Calculated properties

the Σ57 STGB with boundary plane (774) and tilt axis [1-10] in bcc tungsten was studied in r2SCAN meta-GGA (remark: not checked against measurements), where its separation energy per unit area with respect to the crystal's relaxed free surfaces equals 4.88 J/m2 and its work of separation of the perfect crystal along the grain boundary planes equals 7.82 J/m2. SnS-structured SnS in the monolayer limit (at -2% strain along the armchair axis with the other axis held, in a form with no polar shift, on the polar form's lattice) was studied in HSE06 on r2SCAN+rVV10 geometries (remark: not checked against measurements), where its ΔE vs. the polar structure equals 74.84 meV per 4-atom cell. An O atom (of a hydroxyl; neighbours Ga at 1.96 Å (which has 4 O), Zn at 2.03 Å (4 O), Zn at 2.32 Å (4 O); H at 0.974 Å; 0.97 Å from the defect) at an O vacancy holding two H (charge +2; as one H on metal and a hydroxyl; the missing O was bonded to 1 Ga and 3 Zn; nearest metals Zn at 1.8 Å, Zn at 1.9 Å, Zn at 2.7 Å, Ga at 3.1 Å and In at 3.4 Å) in amorphous InGaZnO4 (a-InGaZnO4) was studied in r2SCAN meta-GGA (remark: not checked against measurements; a learned potential made the glass; without the cell's charged background, about 0.2 eV higher per unit of positive charge; with the core hole its sign may differ), where its initial-state oxygen 1s core-electron binding energy minus its mean value in the film without defects equals 1.31 eV and its O 1s binding energy shift in the initial-state approximation, relative to the same atom without the defect equals 1.14 eV. Within B3LYP-D4/C-PCM, the second transition state in the aqueous cleavage of the W-O bond of WO2(OH)-OWO2OH (a cluster model of WO3) by NH2OH (by its O) (3 further explicit waters, etchant at 1 mol/L, a path on which the metal first binds the new group; at this point: H transfer) is found to have a distance between the central W and the leaving O of 1.984 Å and a magnitude of the imaginary wavenumber of 581 1/cm. Within HSE06 on r2SCAN+rVV10 geometries, charge-compensated Ga-doped tetragonal Hf0.5Zr0.5O2 (P42/nmc) with Ga on 6.25% of cation sites and vacancies on 1.56% of O sites (film constrained in plane to the (111) net of the polar phase, biaxially strained by -1%, own lowest-energy orientation, alloy modeled by one Hf15Zr15Ga2O63 SQS) (remark: the same calculation in r2SCAN+rVV10 missed its lab check; the tetragonal cell is distorted, and is tetragonal only on average) is found to have a relative energy with respect to the ferroelectric Pca2_1 film of 3.4 meV per formula unit. Within DFT (PBEsol), wurtzite Al0.67Sc0.33N with Ga on 16.7% of the cation sites ((0001) film at 0% biaxial strain, one quasi-random Al24Sc16Ga8N48 cell, single domain) (remark: not checked against measurements) is found to have a piezoelectric modulus e33 of 2.43 C/m2, a piezoelectric modulus e31 of -0.72 C/m2, a piezoelectric modulus e15 of -0.26 C/m2 and a piezoelectric modulus e31,f of a laterally clamped film of -2.31 C/m2. In3Zr [I4/mmm] (r²SCAN geometry) was studied in HSE06 + Boltzmann transport with a constant relaxation time (remark: the same calculation in r2SCAN missed its lab check on Hall coefficients for a constant mean free path; so anisotropic that a polycrystal's value can lie far from the mean), where its ordinary Hall coefficient for B ∥ a and ω_cτ ≪ 1 at 295 K (R_H < 0 for electrons) equals -5.80 ×10⁻¹⁰ m³/C, its weak-field ordinary Hall constant at 295 K for a c-axis field (positive if hole-like) equals -3.19 ×10⁻¹⁰ m³/C and its ordinary R_H at 295 K (low-field limit, directional average, negative if electron-like) equals -4.93 ×10⁻¹⁰ m³/C. the pre-reactive complex of the abstraction MoO2Br2 + H → MoO2Br + HBr in the gas phase (S = 1/2) was studied in r2SCAN-D4//ωB97X-D3(BJ) (remark: not checked against measurements), where its H(298 K) − ΣH(free reactants, 298 K) equals -27.7 kJ mol⁻¹.